- TlLiNiF4 (I4mm): PET-OMat-S (machine-learned potential) lowest optical phonon at the zone centre (negative if imaginary) 33.13 cm⁻¹
- Hf3 N8 Sn3 (#146): PET-OMat-S (machine-learned potential) lowest optical phonon at the zone centre (negative if imaginary) 70.47 cm⁻¹
- W2Mo2Ge3Si5 (Pm): PET-MAD-S 1.6 (machine-learned potential) lowest optical phonon at the zone centre (negative if imaginary) 136.2 cm⁻¹
- Ag1 Li1 Nb1 O6 Ta1 (#146): SevenNet-l3i5 (machine-learned potential) lowest optical phonon at the zone centre (negative if imaginary) 68.17 cm⁻¹